Computed values

GaLa3O in Pm-3m | HSE | electronic DOS in a window of about ±0.4 eV centered on the Fermi energy: 0.499 states/eV per atom
NbVO4 in P-6m2 | r2SCAN+D3(BJ) | electronic DOS in a window of about ±0.4 eV centered on the Fermi energy: 0.441 states/eV per atom | DOS spin polarization near E_F: 4.22 % | maximum atom-resolved spin moment: 1.053 Bohr magnetons
ZnAg2F5(001) slab in Cmcm, 15.9 Å film | r²SCAN | surface energy γ: 0.27 J/m^2
InRh2Ba(11-20) slab in R-3m, 11.5 Å film | HISS | work function φ: 3.12 eV
Sn2Ni2ScLa in P-3m1 | GGA-PBEsol | bulk modulus B_0: 96 GPa
ZrPtSSe3 in Pm, neutral S-on-Pt antisite, 24-atom cell, from the pure elements | LDA (remark: doubtful: it includes the strain energy of another functional's geometry) | energy of formation: 1.57 eV
Zn7MgO8 in Cm, neutral vacant zinc site (site 1 of 7), 32-atom cell | PBEsol+D3 (remark: doubtful: the moment doesn't fit the electron count, so bands are partly filled on this k-mesh) | total spin moment per cell: 1.875 Bohr magnetons | maximum atom-resolved spin moment: 0.396 Bohr magnetons
Y6BS5 in C2/m, neutral vacant sulfur site (site 1 of 3), 36-atom cell, from the pure elements | SevenNet-0 (machine-learned potential) | energy of formation: 4.61 eV
AlGa3InSb5(010) slab in Cm, 8.8 Å film | GAM | IP: 4.54 eV
AlZnY2(110) slab in Fm-3m, 7.5 Å film | HSE | theoretical electronic band gap: 0.00 eV
hexagonal palladium monotelluride, iridium replacing palladium, 1 in 16 | HSE | energy of substitution: 0.63 eV
V5TaC4, film, in (100) orientation,, about 12 Å thick (on the ordered crystal's own axes), with W for the outermost V | MS0 | work function φ: 4.36 eV
Mg4Ni2PdCu in C2/m | HSE12 | theoretical electronic band gap: 0.00 eV
NaAlSe2 in C2/m, (001) surface, 5.6 Å film | PET-MAD-S 1.6 (machine-learned potential) | surface energy γ: 0.51 J/m^2
AlRuTi6C4 in P-6m2, neutral vacant titanium site (site 3 of 3), 48-atom cell, from the pure elements | r2SCAN+rVV10 | energy of formation: 7.95 eV
Au2Pt3 in R-3m | EAM (force field) | volume per atom: 16.7 Å³/atom
Ta2Zr4C5(110) slab in C2/m, 9.3 Å film | MS0 | work function φ: 2.64 eV
YRh2Sn in P63/mmc | r²SCAN | electronic DOS in a window of about ±0.4 eV centered on the Fermi energy: 0.703 states/eV per atom
ZrSe2Br2 in P-1 | r2SCAN+rVV10 | theoretical largest energy gap near the Fermi level: 1.471 eV | theoretical gap between the highest occupied and lowest unoccupied levels: 1.471 eV
molybdenum diphosphide (MoP2) in Cmc21 | r2SCAN+D3(BJ)-ATM | electronic DOS in a window of about ±0.4 eV centered on the Fermi energy: 0.161 states/eV per atom
PdCs2H2(001) slab in Pnnm, 13.6 Å film | HSE | IP: 3.26 eV
SnAgAu2 in P4/mmm, platinum replacing silver, 1 in 8 | r²SCAN | energy of substitution: -0.16 eV
MoWSiGe3 in Cm | AM05 | electronic DOS in a window of about ±0.4 eV centered on the Fermi energy: 0.221 states/eV per atom
BaZn2Sb2 in Pnma, (010) surface, 9.0 Å film | r²SCAN | surface energy γ: 0.51 J/m^2
1T-niobium disulfide, silicon replacing sulfur, 12.5% Si | r2SCAN+D3(BJ) | electronic DOS in a window of about ±0.4 eV centered on the Fermi energy: 0.474 states/eV per atom
uranium nitride chloride (UNCl) in P4/nmm, (100) slab, 7.6 Å film | r²SCAN | EA: 3.34 eV
Zn2La5Te in I4/mcm, neutral zinc-on-tellurium antisite, 32-atom cell | GGA-PBEsol | electronic DOS in a window of about ±0.4 eV centered on the Fermi energy: 1.209 states/eV per atom
Ga5Mn6 in P63/mmc, neutral hydrogen interstitial defect, 44-atom cell | optPBE-vdW | electronic DOS in a window of about ±0.4 eV centered on the Fermi energy: 0.844 states/eV per atom | DOS spin polarization near E_F: -17.35 % | total spin moment per cell: 61.11 Bohr magnetons | maximum atom-resolved spin moment: 2.840 Bohr magnetons
Pd3MnMg2(10-10) slab in P-3m1, 7.6 Å film | r²SCAN (remark: not the ground state) | surface energy γ: 1.46 J/m^2
CuY2As2, film, in (11-20) orientation,, about 8 Å thick (on the ordered crystal's own axes), with Li for the outermost Cu | GGA-PBEsol | electronic DOS in a window of about ±0.2 eV centered on the Fermi energy: 0.490 states/eV per atom
RuTiSrBaO6 in F-43m | HSE | E_f: -2.54 eV atom⁻¹
CuBaSb(11-20) slab in P63/mmc, 6.8 Å film | GGA-PBEsol | EA: 3.14 eV